DFT results

gaseous GaMe(NH3), name: ammine(methyl)gallium; ωB97M-V//ωB97X-D3(BJ) (remark: not checked against measurements); vertical ionization energy: 7.00 eV; adiabatic ionization energy: 6.68 eV
isolated Cl⁰–Br⁰ atom pair, zero of energy at infinitely separated atoms, lowest electronic state obtained; scalar-relativistic Hartree-Fock (remark: not checked against measurements); interaction energy (0.5 Å apart): 1175.9 eV; interaction energy (0.6 Å apart): 653.9 eV; interaction energy (0.7 Å apart): 398.3 eV; interaction energy (0.8 Å apart): 260.3 eV; interaction energy (0.9 Å apart): 174.0 eV; interaction energy (1 Å apart): 116.0 eV
gaseous Y(EtCp)2, name: bis(ethylcyclopentadienyl)yttrium; r²SCAN-D4//ωB97X-D3(BJ) (remark: not checked against measurements); vertical ionization energy: 4.63 eV; adiabatic ionization energy (the cation is rearranged): 4.27 eV; vertical electron affinity: 0.35 eV; adiabatic electron affinity: 0.45 eV; anion vertical detachment energy: 0.45 eV
an isolated pair of neutral Nb and Cs atoms, lowest electronic state found, the interaction energy over the bare nuclei's repulsion; scalar-relativistic r²SCAN (remark: not checked against measurements); screening function (1.4 Å apart): 0.00257; screening function (1.5 Å apart): 0.00186; screening function (1.6 Å apart): 0.00134; screening function (1.8 Å apart): 0.000668; screening function (2 Å apart): 0.000312; screening function (2.2 Å apart): 0.000121
underdense amorphous InGaZnO4 of density 5.24 g/cm³, random atom, free of defects; LAK ΔSCF on r²SCAN geometries (remark: not checked against measurements; a learned potential made the glass); core-level In 3d binding-energy shift (relative to its element's mean in the defect-free film, mean over 16 sites): -0.04 eV; core-level In 3d binding-energy shift (relative to its element's mean in the defect-free film, lowest of 16 sites): -0.51 eV; core-level In 3d binding-energy shift (relative to its element's mean in the defect-free film, highest of 16 sites): 0.48 eV; scatter (1σ) of the core-level In 3d binding-energy shift (over 16 sites): 0.25 eV; core-level In 3d binding-energy shift (relative to its element's mean in the defect-free film, mean over the 7 sites where it's bonded to 5 O): -0.07 eV; core-level In 3d binding-energy shift (relative to its element's mean in the defect-free film, mean over the 7 sites where it's bonded to 6 O): -0.05 eV
alpha-quartz SiO2 (space group P3221), C on O's site next to N on O's site, charge 0, spin 1/2, about C1 symmetry, nucleus: C with 1 N at 1.45 Å and 2 Si at 1.86 to 1.87 Å, part of the defect and with the most spin; PBEsol on HSE06 geometries; isotropic ¹³C hyperfine coupling a: 44.3 MHz; axial ¹³C hyperfine coupling b (A∥ = a + 2b): 55.9 MHz; net spin on the atom (in its Voronoi cell): 0.611 electrons
amorphous MoO3 slab with a surface OH density of 4.1 per nm², modeling the native oxide on molybdenum, tetrakis(dimethylamido)hafnium adsorbed on a full inhibitor layer of ethanol (bound by EtOH + OH* → C2H5O* + H2O; 3.4 per nm²), less one molecule per cell,, 1.46 nm² supercell; transition-state theory on r²SCAN+rVV10 (remark: not checked against measurements; a structure isn't fully relaxed; one patch of a glass that a learned potential made; with estimated vibrations); Arrhenius activation energy of molecular desorption (250 °C): 2.09 eV; log10 of the prefactor of molecular desorption in s⁻¹ (250 °C): 20.4; log10 of the rate constant of molecular desorption in s⁻¹ (150 °C): -4.5; log10 of the rate constant of molecular desorption in s⁻¹ (250 °C): 0.2; log10 of the rate constant of molecular desorption in s⁻¹ (350 °C): 3.5
NH3-mediated Si–O bond hydrolysis in SiF3–OSiH3 (SiO2 cluster model) in water, 3 extra explicit H2O, [etchant] = 1 M, associative pathway; LC-ωPBE-D3(BJ)/SMD//B3LYP-D4 (remark: this method missed its lab check; in ωB97M-V/SMD it lies below a neighboring minimum, so is no barrier from that side); Gibbs energy of the second transition state relative to the separated reactants (2 H transfers, 25 °C): -1.4 kJ/mol; Gibbs energy of the fifth transition state relative to the separated reactants (Si-O breaks, 25 °C): 0.9 kJ/mol
borophosphosilicate glass (Si28B6P4O75, B:P:Si = 3:2:14), reaction P-O + HF → P-F + H-O of one molecule with one P-O bond, single typical bond, r = 1.56 Å, nearest neighbors 4 O for the attacked P and 1 P + 1 Si for the leaving O, θ = 134° at that O, molecule alongside but not yet reacted; r²SCAN+rVV10 (remark: the glass is a bond-switching model); Bader charge of the attacked P: 3.78 e; Bader charge of the leaving O: -1.59 e; Bader charge of the molecule's F: -0.79 e; Bader charge of the transferred H: 0.75 e
Ba-doped tetragonal (P42/nmc) ZrO2 with Ba on 6.25% of cation sites and compensating vacancies on 3.12% of O sites, lattice-matched to the polar phase's (111) plane under +2% biaxial strain, own minimum-energy orientation, cation disorder from a single Zr30Ba2O62 SQS; r²SCAN+rVV10 (remark: the tetragonal cell is distorted, and is tetragonal only on average); density: 5.938 g/cm³; effective polar phonon frequency: 195 cm-1
short-circuited Mo(110)/Hf0.5Zr0.5O2(001)/Mo(110) capacitor with a polar Pca2_1 film, 8 cation planes thick, ordered alloy, bcc Mo strained to fit the film, abrupt single-domain model, polarization counted from cubic fluorite, with Nb in place of all the outermost cations and 1/2 O added for each outermost cation at its top interface, polarized away from the top interface; RPBE on r²SCAN+rVV10 geometries (remark: the same calculation in HSE06 missed its lab check); electron barrier (interface that the polarization points away from): 1.87 eV; electron barrier (interface that the polarization points toward): 1.29 eV; hole barrier (interface that the polarization points away from): 2.29 eV; hole barrier (interface that the polarization points toward): 2.87 eV
isolated Ba⁰–Os⁰ atom pair, energy: CM frame, scattering: classical, potential: repulsive part, state: lowest found; scalar-relativistic LDA (remark: not checked against measurements); momentum-transfer cross section (at 100 eV): 5.45 Å²; momentum-transfer cross section (at 300 eV): 3.73 Å²; momentum-transfer cross section (at 1000 eV): 2.21 Å²; momentum-transfer cross section (at 3000 eV): 1.25 Å²
LiPdIn2 (space group Fm-3m); LAK (remark: not checked against measurements); ballistic conductance per area (across the (001) plane): 0.579 ×10¹⁵ S/m²; ballistic conductance per area (across the (110) plane): 0.590 ×10¹⁵ S/m²; ballistic conductance per area (across the (111) plane): 0.620 ×10¹⁵ S/m²; ballistic conductance per area (mean over all planes): 0.599 ×10¹⁵ S/m²
an O vacancy with added 2 H near the interface of amorphous HfO2 on amorphous InGaZnO4, 0.8 Å into the amorphous InGaZnO4 from interface 1; DFT (r2SCAN) (remark: one site in one model; a nearby site is lower; a lower state of another sort isn't counted; includes a wider rearrangement of the stack; a lower structure may be missing; not checked against measurements); binding energy (positive if bound) relative to 2 free H atoms (charge +2 before and after): 5.21 eV
gas-phase ion-pair formation e⁻ + Ta(NMe2)5 → Ta(NMe2)4⁺ + NMe2⁻ + e⁻; ωB97M-V//ωB97X-D3(BJ) (remark: not checked against measurements); thermochemical threshold energy at 0 K: 6.79 eV
iridium (Ir) (space group Fm-3m), Al solute; PBEsol on r²SCAN geometries (remark: the same calculation in r2SCAN missed its lab check on differences between solutes); equilibrium activation energy of diffusion by vacancies, from its most stable site: 4.44 eV
Si substituting for Cu at the (211) twin boundary in θ-CuAl2, solute concentration per unit boundary area: 2.71 nm⁻²; r²SCAN + Landauer transport (remark: this method missed its lab check on pure metals' clean boundaries; may include another fault beside the boundary; may not be converged); specific resistance added to the clean boundary's: 0.096 fΩ m²; specific resistance: 1.01 fΩ m²; mean electron reflection probability: 49.0 %; Landauer conductance per area: 0.4852 ×10¹⁵ S/m²
Cl on O's site in amorphous In-Ga-Zn oxide (In:Ga:Zn = 1:4:1), at an O site originally bonded to Ga at 1.91 Å, Zn at 1.92 Å, In at 2.44 Å, Fermi level at the conduction band minimum, against ½Cl2 and ½O2; HSE06 (relaxed in HSE06) (remark: a learned potential made the glass; not checked against measurements; one site in one model; includes a lasting rearrangement of the glass); formation energy (charge -1): 3.46 eV
O/TiN(111) (1 ML in bulk-continuation N sites, 1/3 of the O present as OH), N atom (in H5N2, which has no bond to the surface; bonded to 2 H and N; donating an H bond to O) of reacted N2H4 (turned into H5N2 (with H from the slab, with no bond to the surface)), adsorbate coverage of 1.08 per nm²; r²SCAN ΔSCF on r²SCAN+rVV10 geometries (remark: not checked against measurements; an idealized termination; other products may be lower); initial-state part of the N 1s shift (relative to N bonded to 2 H and N in gaseous N2H4, after adding the adsorbate-free surface's work function): 1.42 eV
wurtzite Al0.83Sc0.17N with In on 8.33% of the cation sites, stress-free, one quasi-random Al36Sc8In4N48 cell, single domain; DFT (LDA) (remark: the same calculation in r2SCAN+rVV10 missed its lab check); piezoelectric constant d33: 11.6 pm/V; piezoelectric constant d31: -4.6 pm/V; piezoelectric constant d15: -3.6 pm/V; piezoelectric constant d33,f of a clamped film (along c): 7.29 pm/V
AlMe2Cl adsorbed on GaN(10-10), with one F on each top Ga and one H on each top N, coverage 1.01 per nm², reacted: split into AlCH3FCl (with F from the surface, on F) and CH3 (on Ga), 1 Al-C bond opened; ωB97M-V//r²SCAN+rVV10 (remark: not checked against measurements; counts from the monomer, though the vapour can be largely dimers; other products may be lower); reactive adsorption energy from the gas (negative if exothermic): -2.66 eV
NH3* + Cl* → NH2* + HCl* on the Si-terminated PtSi(011) surface (b < a < c); harmonic transition-state theory on r²SCAN+rVV10//rev-vdW-DF2 (remark: the same calculation in rev-vdW-DF2 missed its lab check on barriers); log10 of the forward rate constant in s⁻¹ (200 °C, per site at unit coverages): -0.6; log10 of the forward rate constant in s⁻¹ (300 °C, per site at unit coverages): 2.0; log10 of the forward rate constant in s⁻¹ (400 °C, per site at unit coverages): 3.9; log10 of the backward rate constant in s⁻¹ (300 °C, per site at unit coverages): 12.4
(0001)-oriented β-Si3N4 surface exposing 6.0 Si-H sites/nm² and 6.0 NH sites/nm², reaction Si-H* + SiMe3(NMe2) → Si-NMe2* + SiHMe3 (SiMe3(NMe2) = (dimethylamino)trimethylsilane), 1.50 nm² supercell; rev-vdW-DF2//r²SCAN+rVV10 (remark: not checked against measurements); reaction energy (from the separated reactants to the adsorbed products): -0.50 eV; reaction energy (from the separated reactants to the separated products): -0.13 eV; desorption energy of the gaseous product: 0.37 eV
zirconium boride (ZrB2) (space group P6/mmm), W(Zr); PBEsol on r²SCAN geometries (remark: not checked against measurements; may not be converged with the cell's size); solution energy (against bulk W and bulk Zr): 2.66 eV